Formula & Space group & System & Theory & Remark & Result \\
\hline
RhLi2K2O4 & #12 & substitutional fluorine impurity at the oxygen site (3-fold site), 1 in 16 & MS1 & - & total magnetization of the cell 3 μ_B; maximum spin magnetic moment on a single atom 0.582 μ_B \\
Pd2Pt4Mg2B & #139 & - & PET-OMAD-S (machine-learned potential) & - & V/N 14.4 Å^3/atom \\
Ga2AuPt2(100) & #127 & 14.8 Å film & HSE & - & average DOS within approximately ±0.2 eV of the Fermi level 0.214 states/eV per atom \\
HfNiAs2 & - & (001) thin film, about 13 Å thick (on the ordered crystal's own axes), with P for the outermost As & HSE & - & average DOS within approximately ±0.2 eV of the Fermi level 0.257 states/eV per atom \\
Co4Ni & Immm & (010) surface, 3.5 Å film & r²SCAN & doubtful: it includes the strain energy of another functional's geometry & surface formation energy 2.44 J/m^2 \\
Mo2WS6 & #8 & two-dimensional structure, 2 layers & HSE06+D3(BJ) & doubtful & ionisation energy 5.89 eV \\
PbSn3Mo12 & #202 & - & r²SCAN & - & calculated bandgap 0.00 eV \\
Zn6S5Se & C222 & neutral O interstitial, 24-atom cell & MS-B86bl & - & calculated widest gap in the density of states around EF 2.046 eV; calculated ε(lowest unoccupied) − ε(highest occupied) 2.046 eV \\